amorphous In-Ga-Zn oxide (In:Ga:Zn = 10:1:1), hydroxyl's O at interstitial H (charge -1; with two electrons trapped on metals) | HSE06 on r2SCAN geometries (remark: such values missed their lab check; a learned potential made the glass; most sites may ionize in a larger cell; some sites aren't minima in HSE06; most sites include a lasting rearrangement of the glass; most sites are probably less stable than at charge +1) | size of the quadrupole coupling C_Q of ¹⁷O (mean over the 7 sites where it's bonded to 3 In): 5.55 MHz
alpha-Al2O3 [R-3c], Mg on Al's site, charge +1, spin 1, about C1 symmetry, nucleus: O with 3 Al at 1.84 to 1.92 Å and 1 Mg at 1.96 Å, 4.25 Å from the atom with the most spin | PBEsol on HSE06 geometries | a<sub>iso</sub>(¹⁷O): -3.52 MHz | A<sub>dip</sub>(¹⁷O) (A∥ = A<sub>iso</sub> + 2A_dip): -8.55 MHz | atomic spin population (Voronoi partitioning): 0.105 electrons
bare RuAl (110) substrate, C atom (bonded to 2 Ru and 2 Al of the surface) of reacted CF (split into C (on Al and Ru) and F (on Al and Ru)), 1.00 nm⁻² coverage | PBEsol ΔSCF on r2SCAN+rVV10 geometries (remark: its lab check passed, but had no case like this; other products may be lower) | C 1s BE (vs. E<sub>F</sub>, one-point calibration to experiment): 283.58 eV
YPdSn [Pnma, No. 62], r2SCAN-relaxed structure, b < a < c | LAK + Boltzmann transport with a constant mean free path (remark: the same calculation in r2SCAN missed its lab check) | apparent charge-carrier density from the modulus of the mean Hall constant at 295 K: 2.20 ×10²² cm⁻³ | Hall mobility μ<sub>H</sub> at 295 K per nanometer of mean free path: 1.51 cm² V⁻¹ s⁻¹